Computed values

When CsF8Np2 [C2/m, No. 12] is calculated with DFT-HSE06, the computed energy band gap is 0.09 eV. When Al4Cu3GaSr2 [P-4m2, No. 115] is calculated with DFT-r2SCAN, the computed energy band gap is 0.00 eV.